DFT results

With transition-state theory on r²SCAN+rVV10, we obtain for the reaction C3H9OSi* + H* → C3H10OSi at a full inhibitor layer of (dimethylamino)trimethylsilane (bound by SiMe3(NMe2) + H* → SiC3H9* + C2H7N; 3.4 per nm²) on amorphous InGaZnO4 with 6.9 OH/nm² (simulation cell cross-section 1.16 nm²) (remark: this method missed its lab check on layers' densities and losses; one patch of a glass that a learned potential made; the loss may only thin the layer; the saddle may be that of another motion; the slab has a lower form) a log10 of the net turnover frequency in s⁻¹ at 150 °C, neglecting competing reactions of -14.4, a log10 of the net turnover frequency in s⁻¹ at 250 °C, neglecting competing reactions of -8.1, a log10 of the net turnover frequency in s⁻¹ at 350 °C, neglecting competing reactions of -3.8 and a log10 of the net turnover frequency in s⁻¹ at 450 °C, neglecting competing reactions of -0.7.
Calculations on interstitial silicon in β-N4Si3 (N↑ − N↓ equivalent to 1 μB at q = -3 and 0 μB at q = -4, higher-lying local minimum at q = -4) with DFT (r2SCAN) (remark: an unsure charge correction; such barriers missed their lab check, and real ones can be far lower) yield a classical electron capture barrier at charge -3 from the configuration coordinate diagram of 0.14 eV and a Marcus electron-capture barrier, q = -3 of 0.14 eV.
Calculations on vacancy-mediated silicon diffusion in cubic NZr (space group Fm-3m, No. 225) (N sublattice, paired with V_N, rich limits at the elemental references or the onset of spontaneous vacancy formation, other compounds not considered) with RPBE on r²SCAN geometries (remark: the same calculation in r2SCAN missed its lab check; diffusion in real samples may be far faster) yield a diffusion activation energy at the equilibrium vacancy concentration under Zr-rich conditions of 3.05 eV and a diffusion activation energy at the equilibrium vacancy concentration under N-rich conditions of 5.02 eV.
With r²SCAN+rVV10, we obtain for one H2 molecule in TiO2 (amorphous) (static structure, most stable location in one simulation box, center-to-nearest-atom distance in undisturbed glass: 2.29 Å, shortest contact: H···O 2.23 Å) (remark: a learned potential made the glass) a harmonic vibrational frequency of the guest's highest mode with the glass atoms frozen of 4370 cm-1, a 2nd highest harmonic vibrational wavenumber of the guest in the rigid glass of 600 cm-1, a harmonic vibrational frequency of the guest's 3rd highest mode with the glass atoms frozen of 520 cm-1, a harmonic vibrational frequency of the guest's 4th highest mode with the glass atoms frozen of 450 cm-1, a harmonic vibrational frequency of the guest's 5th highest mode with the glass atoms frozen of 370 cm-1 and a harmonic vibrational frequency of the guest's 6th highest mode with the glass atoms frozen of 280 cm-1.
Calculations on SiCl3OC(CH3)(CHC(CH3)(O))(a) fragmentation to acac(a) + SiCl3(a) on (011)-oriented PtSi with a terminating layer of Si (axes chosen so that b < a < c) (acac: acetylacetonate) with harmonic transition-state theory on optB88-vdW//rev-vdW-DF2 (remark: the same calculation in rev-vdW-DF2 missed its lab check on barriers; a lower, chelated state may have been missed; only an estimate, as no saddle converged) yield a log10(k1/s⁻¹), forward step, T = 200 °C of -0.6, a log10(k1/s⁻¹), forward step, T = 300 °C of 1.8 and a log10(k1/s⁻¹), forward step, T = 400 °C of 3.5.
Calculations on manganese at an interstitial site in diamond cubic Si (charge 0, spin 3/2, about C3v symmetry, nucleus: Si with 4 Si at 2.34 to 2.42 Å and 1 Mn at 2.43 Å, 2.43 Å from the atom with the most spin, mean of 3 alike) with PBEsol on HSE06 geometries (remark: the isotropic part lacks core polarization) yield an isotropic hyperfine constant a(²⁹Si) of 13.1 MHz and a ²⁹Si anisotropic HFCC A_aniso (A∥ = A_iso + 2A_aniso) of 1.79 MHz.
Calculations on a free-standing (001) slab of tetragonal (P42/nmc) ZrO2 with 3 cation layers (indices based on a 3.6 × 3.6 × 5.2 Å unit cell, bare surfaces) with r²SCAN+rVV10 (remark: not checked against measurements; the k-mesh can miss a band edge) yield a χ (bulk CBM, two-surface average) of 3.31 eV.
Calculations on the reaction C2H5S* + H2O → EtSH + OH* at a full inhibitor layer of ethanethiol (bound by EtSH → C2H5S* + ½ H2; 6.3 per nm²) on bare Ru(0001) (1.57 nm² cell, gas at 10 Pa) with transition-state theory on r²SCAN+rVV10 (remark: this method missed its lab check on layers' densities and losses; no saddle was found) yield a log10 of the reactive sticking probability at 250 °C of -10.7.